Computed values

formula & symmetry & system & functional & result \\
\hline
hexagonal ZrSe2 (zirconium diselenide) & P6_3mc & in the TiSe2 lattice & LDA & density of states within about 0.2 eV of the Fermi energy 0.257 states/eV per atom \\
tetragonal Sc2AgIn & P4/mmm & pressurized to 1 GPa & PBEsol & density of states within about 0.2 eV of the Fermi energy 0.889 states/eV per atom; average Fermi velocity 2.830 10⁵ m/s \\
monoclinic SnGe2Pb2 & Cm & - & HISS & density of states within about 0.2 eV of the Fermi energy 0.084 states/eV per atom \\
monoclinic In2B3As4Sb & Cm & - & LDA & density of states within about 0.2 eV of the Fermi energy 0.081 states/eV per atom \\
Re & Pm-3n & - & HSE06 & density of states within about 0.2 eV of the Fermi energy 0.841 states/eV per atom \\
monoclinic Ga5NSb4 & Cm & - & mBEEF & density of states within about 0.2 eV of the Fermi energy 0.079 states/eV per atom \\
orthorhombic Ca2Co2BSi & Immm & (100) in-plane biaxial strain of -3%, no out-of-plane cell relaxation & LDA & density of states within about 0.2 eV of the Fermi energy 0.448 states/eV per atom; strain-induced change in total energy 21.81 meV per atom; mean biaxial stress (tension positive) -7.490 GPa \\
InB4P3As2 & Imm2 & - & PBEsol & density of states within about 0.2 eV of the Fermi energy 0.043 states/eV per atom \\
tetragonal LaZnGe2Si & I4mm & - & PBEsol & density of states within about 0.2 eV of the Fermi energy 0.341 states/eV per atom; Voigt–Reuss–Hill shear modulus 18.85 GPa; VRH Young's modulus 52.51 GPa; elastic constant C11 118.9 GPa; elastic constant C12 79.92 GPa; elastic constant C13 41.26 GPa \\
tetragonal WMo2 & P4/mmm & in the TaMo2 lattice & rMS-RPBEl & density of states within about 0.2 eV of the Fermi energy 0.521 states/eV per atom \\
La2Cu2Sn & Cmmm & - & PBEsol & density of states within about 0.2 eV of the Fermi energy 0.800 states/eV per atom; Voigt–Reuss–Hill shear modulus 24.57 GPa; VRH Young's modulus 65.58 GPa; free-carrier plasma energy averaged over all directions 3.560 eV; ⟨ρλ⟩ (orientational average) 15.73 10⁻¹⁶ Ω m²; Poisson's ratio (Voigt–Reuss–Hill average) 0.335 \\
LaPd4Zn & Cmmm & -1.5% biaxial strain in the (100) plane & SCAN & density of states within about 0.2 eV of the Fermi energy 0.337 states/eV per atom \\
trigonal SnGeSi & P-3m1 & - & LDA & density of states within about 0.2 eV of the Fermi energy 0.046 states/eV per atom \\
tetragonal Hf2CrAuC & P4/mmm & pressurized to 4 GPa & PBEsol & density of states within about 0.2 eV of the Fermi energy 0.668 states/eV per atom \\
trigonal NbMo2Se2Te4 & P3m1 & pressurized to 1.5 GPa & LDA & density of states within about 0.2 eV of the Fermi energy 0.451 states/eV per atom \\
trigonal Hf6CO2 & P-31m & - & HSE06 & density of states within about 0.2 eV of the Fermi energy 0.537 states/eV per atom \\